crystal	symmetry	theory	remark	energy of formation [eV/atom]
KCu4Bi3	P4/mmm	WC	-	0.15
Y2Co4In3	P-3m1	r²SCAN	doubtful: it includes the strain energy of another functional's geometry	-0.11
LaIrIn2	Cmcm	optB88-vdW	doubtful: it includes the strain energy of another functional's geometry	-0.47
ordered In0.25Al0.75P0.75As0.25	Pmm2	PET-MAD-S 1.6 (machine-learned potential)	-	-0.60
GeSi10C3	R3m	OFR2	doubtful: it includes the strain energy of another functional's geometry	0.57
ordered Mg0.125Zn0.875Se	I-42m	PET-OMat-S+D3(BJ) (machine-learned potential)	-	-0.72
BaFe2Ga5	Immm	PBEsol	-	-0.22
Zr2CuAs2	P63/mmc	PET-OMat-S (machine-learned potential)	-	-0.79